According to DFT (r2SCAN), the (0001) YRh3B2 surface (No. 191) (terminated by a half-occupied layer of Rh, with YB2 beneath) has a work function of 4.10 eV. According to DFT (r2SCAN), the (011) ZrTa2C3 surface (No. 71) (Zr-terminated, with C beneath) has a work function of 2.97 eV. At the r2SCAN+rVV10 level, the (101) ordered CuGa0.5Al0.5Te2 surface (No. 121) (Ga-terminated, with Te beneath) shows a work function of 4.99 eV. According to DFT (r2SCAN), the (131) h-TiAl2 surface (TiAl2-terminated, with TiAl2 beneath) has a work function of 4.47 eV.